Computed values

Compound & Symmetry & Functional & Formation enthalpy [eV atom⁻¹] \\
\hline
tetragonal TiWAl$_2$ & P4/mmm, #123 & r2SCAN meta-GGA & -0.2 \\